{"compound": "amorphous InGaZnO4 generated with a cooling rate of 270 K/ps", "system": "Zn atom (neighbours O at 1.89, 1.92, 2.15 and 2.38 Å; nearest metal Zn at 3.03 Å; 1.73 Å from the defect) at an O vacancy (charge +2; the missing O was bonded to 1 In, 1 Ga and 1 Zn; nearest metals Zn at 1.7 Å, In at 2.1 Å, Ga at 2.9 Å, Zn at 3.2 Å and Zn at 3.5 Å)", "method": "LAK ΔSCF on r²SCAN geometries", "remark": "not checked against measurements; a learned potential made the glass; includes a lasting rearrangement of the glass; without the cell's charged background, about 0.2 eV higher per unit of positive charge", "core-level Zn 2p binding-energy shift (relative to its element's mean in the defect-free film) [eV]": 0.80}
{"compound": "gaseous InH2Me", "system": "name: dihydrido(methyl)indium", "method": "ωB97M-V//ωB97X-D3(BJ)", "In 5p share of the extra electron's orbital in the relaxed anion [%]": 69, "In 5s share of the extra electron's orbital in the relaxed anion [%]": 14, "H 1s share of the extra electron's orbital in the relaxed anion [%]": 8, "share of the extra electron's orbital in the relaxed anion that lies outside the free atoms' occupied shells [%]": 5, "root-mean-square radius of the extra electron's orbital in the relaxed anion [Å]": 2.2}
{"compound": "aqueous conversion of [WO3F(OH)]²⁻ (distorted trigonal bipyramidal, singlet) to [WO3F(OH)(H2O)]²⁻ (octahedral, singlet)", "system": "any H2O consumed or released counted as liquid water", "method": "r²SCAN-D4/SMD//B3LYP-D4 with no outer waters", "remark": "not checked against measurements", "standard Gibbs energy change at 25 °C [kJ/mol]": 18.2}
{"compound": "gaseous 2-C4F6", "system": "name: hexafluoro-2-butyne", "method": "ωB97M-V//ωB97X-D3(BJ)", "change in the cation's energy on relaxing from the neutral's geometry [eV]": -0.42}
{"compound": "the gas-phase reaction Si(NEtMe)(OMe)3 → SiH(OMe)3 + MeN=CHMe", "method": "PBE0-D3(BJ)", "remark": "not checked against measurements", "activation enthalpy at 298 K (one step) [kJ/mol]": 295.2, "activation entropy at 298 K and 1 bar (one step) [J/(mol K)]": -14}
{"compound": "Li2PdGa", "space_group": "F-43m", "method": "HSE06", "remark": "not checked against measurements", "Fermi surface area summed over both spins [Å⁻²]": 37.3, "mean Fermi velocity [×10⁵ m/s]": 11.0, "density of states at the Fermi level [states/(eV atom)]": 0.305}
{"compound": "WSi2", "space_group": "I4/mmm", "system": "Ta diffusing by the vacancy mechanism, on the W sublattice, in a pair with one W vacancy", "method": "RPBE on r²SCAN geometries", "remark": "the same calculation in r2SCAN missed its lab check; may not be converged with the cell's size; a structure wasn't relaxed in its final electronic state; an upper bound", "activation energy of diffusion at a fixed vacancy concentration [eV]": 6.60}
{"compound": "methylated amorphous SiO2 (a model of SiOCH), with 2.8 Si-CH3 and 1.4 OH per nm²", "system": "reaction O-H* + HfI4 → O-HfI3* + HI, 1.45 nm² cell", "method": "r²SCAN+rVV10", "remark": "one patch of a glass that a learned potential made; the slab may have a lower form", "H-I distance at the transition state (a bond that the reaction forms) [Å]": 1.78, "Hf-O distance at the transition state (a bond that the reaction forms) [Å]": 2.01, "O-H distance at the transition state (a bond that the reaction breaks) [Å]": 1.38, "Hf-I distance at the transition state (a bond that the reaction breaks) [Å]": 3.22, "lower bound on the transition state's imaginary frequency [cm-1]": 588, "zero-point correction to the transition-state energy (relative to the separated reactants) [eV]": -0.16}
{"compound": "gaseous GaC4H12NO, the monomer of Ga2(C2H6NO)2(Me)4 (C2H6NO has SMILES CN(C)[O-])", "system": "from the crystal with space group P21/c, 2 formula units per primitive cell", "method": "rev-vdW-DF2", "dipole moment [D]": 2.33}
{"compound": "Si(OH)F-Si + HF reaction in water (Si–Si cleavage, (100)-like edge of the H-capped Si10 cage)", "system": "associative pathway, 3 additional explicit waters, etchant concentration 1 mol/L", "method": "r²SCAN-D4/SMD//B3LYP-D4", "remark": "this method missed its lab check", "Gibbs energy of the reactant complex relative to the separated reactants (25 °C) [kJ/mol]": 12.0, "Gibbs energy of the first transition state relative to the separated reactants (Si-F forms and 2 H transfers, 25 °C) [kJ/mol]": 35.8, "Gibbs energy of the first intermediate relative to the separated reactants (adduct, 25 °C) [kJ/mol]": 21.9, "Gibbs energy of the second transition state relative to the separated reactants (Si-Si breaks, 25 °C) [kJ/mol]": 53.0, "Gibbs energy of the second intermediate relative to the separated reactants (with the bond broken and a new group on the center, 25 °C) [kJ/mol]": 37.3, "Gibbs energy of the product complex relative to the separated reactants (25 °C) [kJ/mol]": -78.9}
{"compound": "interstitial-type O defect near the boundary of non-crystalline HfO2 on non-crystalline InGaZnO4", "system": "0.5 Å into the amorphous HfO2 from interface 1, bonded to 1 O + 1 Zn at charge +2, bonded to 1 Hf + 1 In + 1 Zn at charge -2", "method": "HSE06", "remark": "one site in one model; the glass itself may hold the carrier; a broken-symmetry spin state; its depth differs with its charge; this method missed its lab check; includes rebonding", "vertical level above valence band of amorphous InGaZnO4 (charge +2 to +1) [eV]": 1.82, "relaxation energy after the vertical transition (charge +2 to +1) [eV]": 1.42, "mass-weighted displacement ΔQ between the charge states (+2/+1) [amu^½ Å]": 4.2}
{"compound": "amorphous In-Zn-O with In:Zn = 1:3", "system": "O atom (bonded to 1 In and 4 Zn; 2.91 Å from the defect) at an O vacancy holding two H (charge +2; as one H on metal and a hydroxyl; the missing O was bonded to 1 In and 3 Zn; nearest metals Zn at 2.0 Å, Zn at 2.3 Å, Zn at 2.4 Å, In at 2.4 Å and Zn at 3.2 Å)", "method": "LAK on r²SCAN geometries", "remark": "such values missed their lab check; a learned potential made the glass", "quadrupole coupling C_Q of ¹⁷O [MHz]": 1.54}
{"compound": "wurtzite GaN with Zn on 4.17% of the cation sites and O on 4.17% of the anion sites", "system": "stress-free, one quasi-random Ga46Zn2N46O2 cell", "method": "r²SCAN+rVV10", "remark": "not checked against measurements", "static permittivity perpendicular to c (at fixed strain)": 9.61, "static permittivity along c (at fixed strain)": 10.61}
{"compound": "gaseous MoMe2", "system": "name: dimethylmolybdenum", "method": "ωB97X-D3(BJ)", "zero-point energy [eV]": 1.868}
{"compound": "diamond cubic Si", "space_group": "Fd-3m", "system": "interstitial Cl, charge +1", "method": "r2SCAN", "remark": "such values missed their lab check; one k-point can split like atoms by about 0.3 eV; the frozen core may make Si's shifts 10 to 20% too large", "initial-state Si 2p binding-energy shift from the perfect crystal (one atom 3.6 Å from the defect's centre) [eV]": 0.39, "initial-state Si 2p binding-energy shift from the perfect crystal (mean over 5 atoms 3.7 Å from the defect's centre) [eV]": 0.37, "initial-state Si 2p binding-energy shift from the perfect crystal (one atom 4.2 Å from the defect's centre) [eV]": 0.24}
{"compound": "amorphous In-Ga-Zn-O (In:Ga:Zn = 2:1:1)", "system": "H atom (of a hydroxyl; nearest O at 0.993 and 1.76 Å; its O has In at 2.24 Å (which has 6 O), In at 2.39 Å (5 O), In at 2.44 Å (6 O)) at interstitial H (charge -1; as a hydroxyl; nearest metals In at 2.5 Å, In at 2.7 Å, Zn at 2.8 Å, Zn at 2.8 Å and In at 2.9 Å)", "method": "r2SCAN", "remark": "such values missed their lab check, which had only other elements; a learned potential made the glass; the structure isn't a minimum in HSE06; metals trap two of the electrons, and in HSE06 such forms are almost never as stable as charge +1; includes a lasting rearrangement of the glass", "quadrupole coupling C_Q of ²H [MHz]": 0.210, "field-gradient asymmetry η": 0.03}